intermetallic Mg<sub>3</sub>ZrTi<sub>2</sub>Pd<sub>6</sub> in Immm by HISS => DOS near E<sub>F</sub> (about ±0.4 eV) 0.548 states/eV per atom
intermetallic Y<sub>2</sub>ScPt<sub>6</sub>Pd<sub>3</sub> in C2/m, under biaxial strain of +1.5% in the (010) plane, other dimensions fixed by SOGGA11 => DOS near E<sub>F</sub> (about ±0.4 eV) 0.717 states/eV per atom, strain energy 7.748 meV per atom, ⟨σ<sub>∥</sub>⟩ (tension positive) 5.106 GPa
BaSrPt2Ni2 in Imm2 by DFT (r2SCAN) => DOS near E<sub>F</sub> (about ±0.4 eV) 0.605 states/eV per atom, largest normal-mode wavenumber at the simulation cell's Brillouin-zone center 176.1 cm^-1, mixing energy relative to SrPtNi and BaPtNi in the Imma structure 14.84 meV per atom
intermetallic Ta<sub>9</sub>Sn<sub>2</sub>Pb in C2/m by HSE03+SOC => DOS near E<sub>F</sub> (about ±0.4 eV) 0.621 states/eV per atom
intermetallic HfTaPt<sub>10</sub> in C2/m by HSE12s => DOS near E<sub>F</sub> (about ±0.4 eV) 0.560 states/eV per atom
ZrRu2In in Cmmm by AM05 => DOS near E<sub>F</sub> (about ±0.4 eV) 0.762 states/eV per atom
spinel Ga<sub>2</sub>CuO<sub>4</sub> by DFT (r2SCAN) => DOS near E<sub>F</sub> (about ±0.4 eV) 0.422 states/eV per atom, electron spin polarization in an energy window around E<sub>F</sub> -97.25 %, maximum local spin moment 0.659 Bohr magnetons
HfV2Al4 in I4/mmm by DFT (PBEsol) => DOS near E<sub>F</sub> (about ±0.4 eV) 0.581 states/eV per atom, largest normal-mode wavenumber at the simulation cell's Brillouin-zone center 415.0 cm^-1
AgSe in C2/m by hybrid DFT (HSE06) => DOS near E<sub>F</sub> (about ±0.4 eV) 0.320 states/eV per atom
intermetallic Ta<sub>3</sub>NbPd<sub>8</sub> in C2/m by mBEEF => DOS near E<sub>F</sub> (about ±0.4 eV) 0.570 states/eV per atom
Mg<sub>2</sub>CoPtSb<sub>2</sub> (magnesium cobalt platinum antimonide) in P-4m2 by DFT (PBEsol) => DOS near E<sub>F</sub> (about ±0.4 eV) 0.629 states/eV per atom, largest normal-mode wavenumber at the simulation cell's Brillouin-zone center 294.9 cm^-1
WNi3Mg2 in P4/mmm by DFT (r2SCAN) => DOS near E<sub>F</sub> (about ±0.4 eV) 0.541 states/eV per atom, largest normal-mode wavenumber at the simulation cell's Brillouin-zone center 395.8 cm^-1
TaS (tantalum sulfide) in P6<sub>3</sub>/mmc by DFT (r2SCAN) => DOS near E<sub>F</sub> (about ±0.4 eV) 0.546 states/eV per atom, largest normal-mode wavenumber at the simulation cell's Brillouin-zone center 373.8 cm^-1
intermetallic Sr<sub>2</sub>CuPdAl<sub>6</sub> in Amm2 by HSE03 => DOS near E<sub>F</sub> (about ±0.4 eV) 0.360 states/eV per atom, largest normal-mode wavenumber at the simulation cell's Brillouin-zone center 311.0 cm^-1
Al2BiAsTe4 in P2/m, #10 by HISS => DOS near E<sub>F</sub> (about ±0.4 eV) 0.374 states/eV per atom
intermetallic Mg<sub>4</sub>ZnCd<sub>3</sub>In<sub>4</sub> in P-43m by vdW-DF-cx => DOS near E<sub>F</sub> (about ±0.4 eV) 0.362 states/eV per atom
ScGe (scandium germanide) in P2<sub>1</sub>/m by DFT (r2SCAN) => DOS near E<sub>F</sub> (about ±0.4 eV) 0.476 states/eV per atom, largest normal-mode wavenumber at the simulation cell's Brillouin-zone center 265.8 cm^-1
Al<sub>4</sub>In<sub>3</sub>P<sub>4</sub>Sb<sub>3</sub> in R3m by DFT (LDA) => DOS near E<sub>F</sub> (about ±0.4 eV) 0.132 states/eV per atom
Co<sub>4</sub>MnNi<sub>3</sub>B<sub>4</sub> (cobalt manganese nickel boride) in Amm2 by DFT (PBEsol) => DOS near E<sub>F</sub> (about ±0.4 eV) 0.812 states/eV per atom, electron spin polarization in an energy window around E<sub>F</sub> -20.32 %, largest normal-mode wavenumber at the simulation cell's Brillouin-zone center 555.9 cm^-1, maximum local spin moment 2.293 Bohr magnetons, mixing energy relative to CoNiB and CoMnB in the Fmmm structure 13.51 meV per atom
intermetallic BaPtGaSn<sub>2</sub> in Fmm2 by HSE12s => DOS near E<sub>F</sub> (about ±0.4 eV) 0.306 states/eV per atom
WTiSi<sub>4</sub> (tungsten titanium silicide) in P4/nmm by DFT (LDA) => DOS near E<sub>F</sub> (about ±0.4 eV) 0.391 states/eV per atom
orthorhombic SmNi2P2 in Fmmm, biaxial ε_∥ = +1%, (001) plane by hybrid DFT (HSE06) => DOS near E<sub>F</sub> (about ±0.4 eV) 0.314 states/eV per atom, maximum local spin moment 5.147 Bohr magnetons
TaVN<sub>2</sub> (tantalum vanadium nitride) in P-6 by r2SCAN+SOC => DOS near E<sub>F</sub> (about ±0.4 eV) 0.258 states/eV per atom
intermetallic Ru<sub>4</sub>NiPdAl<sub>4</sub> in Amm2 by HISS => DOS near E<sub>F</sub> (about ±0.4 eV) 0.586 states/eV per atom
PtTeS in P3m1 by HSE06+D3(BJ) => DOS near E<sub>F</sub> (about ±0.4 eV) 0.198 states/eV per atom
Ag<sub>2</sub>Au<sub>2</sub>Mg<sub>4</sub>SrBa in Amm2 by DFT (LDA) => DOS near E<sub>F</sub> (about ±0.4 eV) 0.509 states/eV per atom, mixing energy relative to BaMg<sub>2</sub>AuAg and SrMg<sub>2</sub>AuAg in the I4mm structure 3.367 meV per atom
intermetallic Co<sub>2</sub>CuAl in Fmmm by OFR2 => DOS near E<sub>F</sub> (about ±0.4 eV) 0.894 states/eV per atom, electron spin polarization in an energy window around E<sub>F</sub> -63.83 %, maximum local spin moment 1.261 Bohr magnetons
Nb3CO2 in Amm2 by DFT (PBEsol) => DOS near E<sub>F</sub> (about ±0.4 eV) 0.420 states/eV per atom, largest normal-mode wavenumber at the simulation cell's Brillouin-zone center 710.7 cm^-1
NbTiS<sub>4</sub> (niobium titanium sulfide) in P-1 by HISS => DOS near E<sub>F</sub> (about ±0.4 eV) 0.324 states/eV per atom
SnGeSi<sub>4</sub> in P3m1, +0.8% strain applied along the [0001] axis by SCAN+rVV10 => DOS near E<sub>F</sub> (about ±0.4 eV) 0.078 states/eV per atom
Zr6ScGa2C3 in C2/m by r2SCAN+D3(BJ)-ATM => DOS near E<sub>F</sub> (about ±0.4 eV) 0.726 states/eV per atom
AgSrI<sub>5</sub>Br in P1 by DFT (PBEsol) => DOS near E<sub>F</sub> (about ±0.4 eV) 0.387 states/eV per atom, Hill-averaged shear modulus G<sub>H</sub> 4.28 GPa, Young's modulus E in the Hill approximation 11.17 GPa, largest normal-mode wavenumber at the simulation cell's Brillouin-zone center 164.9 cm^-1, mixing energy relative to SrAgBr<sub>6</sub> and SrAgI<sub>6</sub> in the P-1 structure 12.34 meV per atom, Poisson's ratio (Hill) 0.306